We ran OFR2 on a (100) slab of monoclinic Ti2VPd8 (C2/m) (film 13.1 angstroms in thickness) and found that its density of states within about 0.2 eV of the Fermi level is 0.756 states/eV per atom. When a (110) slab of tetragonal MgTi2Nb (P4/mmm) (film 11.7 angstroms in thickness) is calculated with r²SCAN+SOC, the density of states within about 0.2 eV of the Fermi level is 1.308 states/eV per atom.